First-principles data

r2SCAN predicts that V4CrMn3 (P4/mmm) has a cell length a of 2.864 Å, a c-axis lattice parameter of 11.48 Å, a density of 7.415 g cm⁻³ and a mean nearest-neighbour (NN) spacing of 2.479 Å.
HSE06 gives KAlSe2 (I-42d) (at 4 GPa) a cell length a of 7.122 Å, a c-axis lattice parameter of 8.031 Å, a density of 3.653 g cm⁻³, a mean nearest-neighbour (NN) spacing of 2.554 Å, a minimum first-shell distance around K of 3.141 Å and a d_max from K to its first coordination shell of 3.141 Å.
PBEsol predicts that SrPdMnGe2 (I-4m2, No. 119) has a cell length a of 4.256 Å, a c-axis lattice parameter of 10.52 Å, a density of 6.870 g cm⁻³ and a mean nearest-neighbour (NN) spacing of 2.651 Å.
PBEsol gives EuAgTeF (P4/nmm, No. 129) a cell length a of 4.216 Å, a c-axis lattice parameter of 9.463 Å, a density of 8.024 g cm⁻³ and a mean nearest-neighbour (NN) spacing of 2.683 Å.
HSE06 predicts that PbCd3Se3Te (Pmm2, No. 25) has a cell length a of 4.488 Å, a b-axis length of 9.164 Å, a c-axis lattice parameter of 6.451 Å, a density of 5.689 g cm⁻³ and a mean nearest-neighbour (NN) spacing of 2.721 Å.
r2SCAN gives Cr6SnSi (P3, No. 143) a cell length a of 6.545 Å and a c-axis lattice parameter of 7.998 Å.
HSE06 gives BeCdHgSe3 (P3m1, No. 156) a cell length a of 4.109 Å, a c-axis lattice parameter of 10.27 Å, a density of 6.181 g cm⁻³, a mean nearest-neighbour (NN) spacing of 2.442 Å, a minimum first-shell distance around Se of 2.183 Å and a d_max from Se to its first coordination shell of 2.635 Å.
r2SCAN predicts that Cu2CdGeSe2Te2 (Fmm2, No. 42) has a cell length a of 8.449 Å, a b-axis length of 8.494 Å, a c-axis lattice parameter of 11.52 Å, a density of 5.828 g cm⁻³, a mean nearest-neighbour (NN) spacing of 2.500 Å and a minimum first-shell distance around Te of 2.555 Å.
r2SCAN gives ZnNbF6 (Fm-3m) a cell length a of 7.985 Å, a density of 3.552 g cm⁻³, a mean nearest-neighbour (NN) spacing of 1.984 Å, a minimum first-shell distance around Zn of 2.013 Å and a d_max from Zn to its first coordination shell of 2.013 Å.
r2SCAN+D3(BJ) gives NbS2 (niobium disulphide) (R-3m, No. 166) a cell length a of 3.370 Å, a c-axis lattice parameter of 18.13 Å, a density of 4.387 g cm⁻³ and a mean nearest-neighbour (NN) spacing of 2.473 Å. As measured, NbS2 (phase not stated) has a density of 4.6 g/cm³.
PBEsol gives Co4PdNi (Cm) a cell length a of 8.328 Å, a b-axis length of 2.529 Å, a c-axis lattice parameter of 7.034 Å, a density of 9.898 g cm⁻³, a mean nearest-neighbour (NN) spacing of 2.437 Å and an interaxial angle β in the conventional cell of 114.8 °.
HSE06+D3 gives Hf3PtS2Se6 (P2/m, No. 10) (-1% uniaxial strain along [010]) a cell length a of 6.312 Å, a b-axis length of 3.644 Å, a c-axis lattice parameter of 12.40 Å, a density of 7.388 g cm⁻³, a mean nearest-neighbour (NN) spacing of 2.561 Å and a minimum first-shell distance around Pt of 2.408 Å.